DFT results

Calculations on a (100)-oriented surface of NiSi₂P₃ in Imm2 (5.2 Å thick) with r2SCAN+rVV10 (remark: doubtful: it includes the strain energy of another functional's geometry) yield a surface energy of 1.19 J/m2.
With hybrid DFT (HSE06), we obtain for a (112̄0)-oriented surface of BiGaO₃ in R3̄ (7.8 Å thick) a surface energy of 0.54 J/m2.
With SevenNet-l3i5 (machine-learned potential), we obtain for a (110)-oriented surface of LaSc₂Ni in P4/mmm (4.6 Å thick) a surface energy of 0.60 J/m2.
Calculations on a (100)-oriented surface of NiZrP₂ in P4/nmm (3.6 Å thick) with DFT (r2SCAN) yield a surface energy of 1.49 J/m2.